First-principles data

optB88-vdW//rev-vdW-DF2 gives the decomposition of chemisorbed or physisorbed SiHI to surface-bound SiI and H on Co/Si-terminated CoSi(100) (remark: the same calculation in rev-vdW-DF2 missed its lab check; a bond is so stretched that an adsorbate may be little more than its pieces) an activation barrier from the adsorbed reactant of 0.09 eV.
RPBE//rev-vdW-DF2 predicts that the decomposition of surface-bound CHNH2 to surface-bound CHNH and hydrogen adatom on Ru(10-11) has an activation barrier from the adsorbed reactant of 0.82 eV.
rev-vdW-DF2 predicts that SiH2F* → SiH2* + F* on the Si-terminated NbSi2(10-12) surface (remark: this method missed its lab check; the surface itself rearranges) has an activation barrier from the adsorbed reactant of 0.29 eV.
rev-vdW-DF2 predicts that the reaction Al(CH3)(Cp)* → Al(Cp)* + CH3* on Al/Sc-terminated Al3Sc(111) (remark: this method missed its lab check) has an activation barrier from the adsorbed reactant of 0.66 eV.
r²SCAN+rVV10//rev-vdW-DF2 gives the decomposition of surface-bound SiN(CH3)2 to surface-bound N(CH3)2 and silicon adatom on W(110) (remark: the same calculation in rev-vdW-DF2 missed its lab check) an activation barrier from the adsorbed reactant of 0.56 eV.
optB88-vdW//rev-vdW-DF2 predicts that the reaction MoCpCl2* → MoCpCl* + Cl* on Mo(110) (remark: the same calculation in rev-vdW-DF2 missed its lab check; the saddle has no imaginary mode on a rigid slab; the saddle is mainly another motion than the bond's breaking) has an activation barrier from the adsorbed reactant of 0.22 eV.
optB88-vdW//rev-vdW-DF2 predicts that the reaction cyclo[CCCHCHCHCH]* → CCHCHCHCHC* on Si-terminated TiSi(210) (axes b < c < a) (remark: the same calculation in rev-vdW-DF2 missed its lab check) has an activation barrier from the adsorbed reactant of 1.09 eV.
rev-vdW-DF2 predicts that the reaction C5H6* → C5H5* + H* on the Si-terminated TaSi2(10-12) surface (remark: this method missed its lab check; a much lower path may exist) has an activation barrier from the adsorbed reactant of 1.10 eV and an energy of the transition state relative to the gas-phase reactant of -0.19 eV.